Simulation summary

- Ga$_2$PtIrCo$_2$Mn$_2$ (space group P$\bar{4}$m2): r²SCAN mean Bader basin volume (Mn) 9.9 Å³, mean Bader basin volume (Co) 11.8 Å³, mean Bader basin volume (Ir) 19.5 Å³, mean Bader basin volume (Pt) 19.6 Å³, mean Bader basin volume (Ga) 11.1 Å³
- GaAs$_3$O$_9$ (space group Cc): r2SCAN shifted to the HSE06 gap refractive index at long wavelengths 1.75, electronic permittivity 3.06, refractive index at 589 nm 1.77, birefringence at long wavelengths 0.033, birefringence at 589 nm 0.034, Abbe number 42
- LaMgNiAl (space group Cmc21): r²SCAN calculated band gap 0.00 eV
- Sr3Au4Zn2Al2 (space group P-3m1): r²SCAN field gradient Vzz (Zn) 8.28 ×10²¹ V/m², field gradient's asymmetry (Zn) 0.00, quadrupole coupling size (Zn) 24.4 MHz, highest NQR line (Zn) 7.33 MHz